compound & space group & case & method & result \\
\hline
filled skutterudite CeFe4P12 & Im-3 & at 300 K & r²SCAN & median mean free path Λ of thermal energy carriers 45 nm; median vg of heat-carrying phonons 3.6 km s⁻¹; median τph (heat carriers) 14 ps \\
NaK2BP2 & C2/m & calculated at 300 K & r2SCAN+rVV10 & median mean free path Λ of thermal energy carriers 7.8 nm; median τph (heat carriers) 3.6 ps \\
MgFeP4O12 & C2/c & at 300 K & r2SCAN+U & median mean free path Λ of thermal energy carriers 20 nm; median vg of heat-carrying phonons 3.2 km s⁻¹; median τph (heat carriers) 5.6 ps \\
Ba3RhC3N3 & P63/m & calculated at 300 K & r²SCAN & median mean free path Λ of thermal energy carriers 25 nm; median τph (heat carriers) 12 ps \\
Na2BO3H & Pnma & calculated at 300 K & r²SCAN & median mean free path Λ of thermal energy carriers 4.1 nm; median τph (heat carriers) 1.4 ps \\
Sr3P2 & Ia-3 & at 600 K & r2SCAN+rVV10 & median mean free path Λ of thermal energy carriers 40 nm; median τph (heat carriers) 15 ps \\
Si & Ia-3 & at 300 K & r²SCAN & median mean free path Λ of thermal energy carriers 200 nm; median τph (heat carriers) 47 ps \\
MgCN2 & P63/mmc & calculated at 600 K & r²SCAN & median mean free path Λ of thermal energy carriers 11 nm; median τph (heat carriers) 1.9 ps \\
MgOHF & Pnma & calculated at 300 K & r²SCAN & median mean free path Λ of thermal energy carriers 17 nm \\
CuFe2As2O10H2 & P-1 & calculated at 300 K & r2SCAN+U & median mean free path Λ of thermal energy carriers 38 nm; median τph (heat carriers) 11 ps \\
RuBa2H6 & Fm-3m & calculated at 300 K & r²SCAN & median mean free path Λ of thermal energy carriers 43 nm; median τph (heat carriers) 19 ps \\
C4H8Cl2CoO2 & C2/c & at 300 K & r2SCAN+rVV10 & median mean free path Λ of thermal energy carriers 3.6 nm; median τph (heat carriers) 1.6 ps \\
Ho3Ga5O12 & Ia-3d & at 300 K & r²SCAN & median mean free path Λ of thermal energy carriers 160 nm; median vg of heat-carrying phonons 3.3 km s⁻¹; median τph (heat carriers) 35 ps \\
Rh2Ca3Ge3O12 & Ia-3d & calculated at 600 K & r²SCAN & median mean free path Λ of thermal energy carriers 28 nm; median vg of heat-carrying phonons 3.4 km s⁻¹; median τph (heat carriers) 7.3 ps \\
Sr2BN2I & P21/m & at 600 K & r²SCAN & median mean free path Λ of thermal energy carriers 5.5 nm; median τph (heat carriers) 3.8 ps \\
Yb3Ga5O12 & Ia-3d & at 600 K & r²SCAN & median mean free path Λ of thermal energy carriers 86 nm; median vg of heat-carrying phonons 3.2 km s⁻¹; median τph (heat carriers) 17 ps \\
FeMg2Na2H8 & Pbam & calculated at 300 K & r²SCAN & median mean free path Λ of thermal energy carriers 26 nm; median τph (heat carriers) 7.3 ps \\
Fe(SO4)F & C2/c & at 600 K & r2SCAN+U & median mean free path Λ of thermal energy carriers 7.4 nm; median vg of heat-carrying phonons 3.0 km s⁻¹; median τph (heat carriers) 2.2 ps \\
Ca10P6O24Se & P-3 & calculated at 300 K & r²SCAN & median mean free path Λ of thermal energy carriers 5.4 nm; median τph (heat carriers) 1.7 ps \\
Sr3Y2Ge3O12 & Ia-3d & at 300 K & r²SCAN & median mean free path Λ of thermal energy carriers 50 nm; median vg of heat-carrying phonons 3.1 km s⁻¹; median τph (heat carriers) 13 ps \\
CdSO4 & Cmcm & calculated at 300 K & r²SCAN & median mean free path Λ of thermal energy carriers 8.0 nm; median τph (heat carriers) 3.8 ps \\
alpha-Sr3P2O8 & - & calculated at 300 K & r²SCAN & median mean free path Λ of thermal energy carriers 5.2 nm \\
Sc2C3N6 & R-3c & calculated at 600 K & r²SCAN & median mean free path Λ of thermal energy carriers 16 nm; median τph (heat carriers) 4.5 ps \\
Al2Ca3Ge3O12 & Ia-3d & calculated at 300 K & r²SCAN & median mean free path Λ of thermal energy carriers 95 nm; median vg of heat-carrying phonons 4.4 km s⁻¹; median τph (heat carriers) 23 ps \\
CoSO4·H2O & C2/c & at 300 K & r2SCAN+U & median mean free path Λ of thermal energy carriers 15 nm; median τph (heat carriers) 5.3 ps \\
La2C3N6 & C2/m & calculated at 300 K & r²SCAN & median mean free path Λ of thermal energy carriers 31 nm; median vg of heat-carrying phonons 2.7 km s⁻¹; median τph (heat carriers) 9.7 ps \\
MnFeP4O12 & C2/c & at 300 K & r2SCAN+U & median mean free path Λ of thermal energy carriers 3.3 nm; median τph (heat carriers) 2.1 ps \\
VSbO5 & C2/c & at 600 K & r²SCAN & median mean free path Λ of thermal energy carriers 4.4 nm; median vg of heat-carrying phonons 2.8 km s⁻¹; median τph (heat carriers) 1.6 ps \\
Sm2ZnS2O14Te2 & P-1 & calculated at 300 K & r²SCAN & median mean free path Λ of thermal energy carriers 21 nm; median τph (heat carriers) 8.2 ps \\
dwornikite (NiSO4·H2O) & - & calculated at 300 K & r2SCAN+U & median mean free path Λ of thermal energy carriers 21 nm; median τph (heat carriers) 7.3 ps \\
Cr2GaRbO8 & C2/m & calculated at 300 K & r²SCAN & median mean free path Λ of thermal energy carriers 2.8 nm; median τph (heat carriers) 1.7 ps \\
eringaite (Sc2Ca3Si3O12) & - & calculated at 300 K & r²SCAN & median mean free path Λ of thermal energy carriers 39 nm; median vg of heat-carrying phonons 4.4 km s⁻¹; median τph (heat carriers) 7.8 ps \\